Crystal; System; Functional; Remark; Total electron-impact ionization cross section at 10 eV [Å²]; Total electron-impact ionization cross section at 12 eV [Å²]; Total electron-impact ionization cross section at 15 eV [Å²]; Total electron-impact ionization cross section at 20 eV [Å²]; Total electron-impact ionization cross section at 30 eV [Å²]; Total electron-impact ionization cross section at 50 eV [Å²]
gaseous GeHFCl; name: chlorofluorogermyl radical; binary-encounter-Bethe (BEB) theory on Hartree-Fock orbitals with an ωB97M-V threshold; not checked against measurements; 0.0298; 0.214; 0.832; 2.38; 4.75; 6.72